Simulation summary

The reaction O-H* + HfCp(NMe2)3 → O-Hf(C5H5)(NMe2)2* + HNMe2 (HfCp(NMe2)3 = (cyclopentadienyl)tris(dimethylamido)hafnium) at a full inhibitor layer of octylphosphonic acid (bound by OctPO3H2 + OH* → PC8H17O3* + H* + H2O; 5.0 per nm²), less one molecule per cell, on amorphous HfO2 with 6.7 OH per nm² (1.19 nm² cell, gas at 10 Pa) was studied in transition-state theory on rev-vdW-DF2//r²SCAN+rVV10 (remark: not checked against measurements; from a constrained structure, not a true saddle; one patch of a glass that a learned potential made; the reference layer relaxed to a lower form; with estimated vibrations), where its decadic logarithm of the rate coefficient in s⁻¹ for reaction out of the adsorbed state at 250 °C equals -68.2.
(1-ethyl-1,4-cyclohexadiene)(ethylbenzene)ruthenium adsorbed on bare a-Al$_2$O$_3$ (1.11 nm² cell) was studied in transition-state theory on r²SCAN+rVV10 (remark: crowded by its periodic images; includes a rearrangement of the surface; one patch of a glass that a learned potential made), where its Arrhenius activation energy for molecular desorption (250 °C) equals 1.63 eV, its base-10 logarithm of the Arrhenius A factor for non-dissociative desorption in s⁻¹ at 250 °C equals 18.9, its lg(k$_{des}$/s⁻¹), molecular desorption, T = 150 °C equals -0.6, its lg(k$_{des}$/s⁻¹), molecular desorption, T = 250 °C equals 3.2, its lg(k$_{des}$/s⁻¹), molecular desorption, T = 350 °C equals 5.7 and its lg(k$_{des}$/s⁻¹), molecular desorption, T = 450 °C equals 7.5.
The initial uptake of MoF6 with no inhibitor on TiN(111), with a full layer of NH in the places of the next N versus amorphous Si3N4 with 4.3 NH2 and 4.3 NH per nm² (precursor at 10 Pa) was studied in transition-state theory on r²SCAN+rVV10 (no better than guessing on published processes) (remark: this method missed its lab check on sticking probabilities; first steps on ideal surfaces, not a film's selectivity; one patch of a glass that a learned potential made; the slab has a lower form; this approach missed its lab check on selectivity; uptake on NH-covered TiN may be too high), where its log10 of the uptake rate on NH-covered TiN over that on Si$_3$N$_4$ at 250 °C equals 0.2 and its log10 of the uptake rate on NH-covered TiN over that on Si$_3$N$_4$ at 400 °C equals 1.0.
Within transition-state theory on optB88-vdW//r²SCAN+rVV10, the reaction RuCp2 → Ru(C5H5)* + C5H5* (RuCp2 = bis(cyclopentadienyl)ruthenium) on OH-terminated disordered RuO$_2$ layer on Ru(0001) at 3.8 OH/nm², modelling native ruthenium oxide (1.57 nm² cell, gas at 10 Pa) (remark: r2SCAN+rVV10 missed its lab check on sticking probabilities; a lower path may exist; a structure isn't fully relaxed; its electronic state is in doubt; one patch of a glass that a learned potential made; the product can fall back, so it assumes a further step that takes 1 s; the saddle may be that of another motion) is found to have a log10 of the net rate per site in s⁻¹ at 150 °C, ignoring competing reactions of -6.8, a log10 of the net rate per site in s⁻¹ at 250 °C, ignoring competing reactions of -8.1, a log10 of the net rate per site in s⁻¹ at 350 °C, ignoring competing reactions of -9.0 and a log10 of the net rate per site in s⁻¹ at 450 °C, ignoring competing reactions of -9.7.
Within HSE06-D3(BJ)//r²SCAN+rVV10, the reaction Ru(dmpd)* + H2 → RuH(dmpd)* + H* (with that H on an atom that held the fragment) on hydroxylated monoclinic ZrO2(-111), with 4.5 bridging OH per nm², carrying the product of O-H* + Ru(dmpd)2 → O-Ru(dmpd)* + Hdmpd (1.33 nm² cell) (remark: not checked against measurements; includes a rearrangement of the surface; the precursor's own reaction is doubtful) is found to have an activation barrier from the adsorbed state of 0.87 eV.
Within r²SCAN+rVV10, the reaction [C2H5S]* + Hf(NMe2)4 → NMe2* + [C2H5S]Hf(NMe2)3 (Hf(NMe2)4 = tetrakis(dimethylamido)hafnium) at a full inhibitor layer of diethyl disulfide (bound by Et2S2 → 2 C2H5S*; 2.7 per nm²) on bare W(110) (1.48 nm² cell) is found to have a Hf–S distance between the reacting atoms in the transition state of 2.69 Å, a Hf–N distance between the reacting atoms in the transition state of 2.27 Å, a N–W distance between the reacting atoms in the transition state of 2.77 Å and a S–W distance between the reacting atoms in the transition state of 3.62 Å.
Within r²SCAN+rVV10, a full inhibitor layer of (dimethylamino)trimethylsilane (bound by SiMe3(NMe2) → SiC4H12N* + CH3*) on bare WC(0001), ending in W (0.88 nm² cell, 1.1 molecules per nm²) (remark: another form of the layer is likelier; sensitive to the site; this form may be reached only by further steps) is found to have a workfunction of 3.35 eV.
The reaction O-H* + Hf(MeCp)2Me(OMe) → O-Hf(MeCp)2(OMe)* + CH4 (Hf(MeCp)2Me(OMe) = methoxo(methyl)bis(methylcyclopentadienyl)hafnium) on amorphous InGaZnO4 with 6.9 OH per nm² (1.16 nm² cell) was studied in ωB97M-V//r²SCAN+rVV10 (remark: r2SCAN+rVV10 missed its lab check on barriers; one patch of a glass that a learned potential made; the slab has a lower form), where its activation barrier from the adsorbed state equals 0.71 eV and its apparent barrier (transition state vs. separated reactants) equals -0.99 eV.